{"compound": "neighbouring Nb_Mo + P_S defect pair in a free-standing 2H-MoS2 monolayer", "method": "DFT-HSE06", "remark": "such sites, shapes and spins missed their lab check", "distance from P to the nearest Mo atom, charge state q = 0 [Å]": 2.35, "P Bader charge, charge state 0 [e]": -0.46, "total spin magnetization for charge state -1 [μ_B]": 1, "distance from Nb to the nearest S atom, charge state q = -1 [Å]": 2.44, "Nb Bader charge, charge state -1 [e]": 1.65, "distance from P to the nearest Mo atom, charge state q = -1 [Å]": 2.38}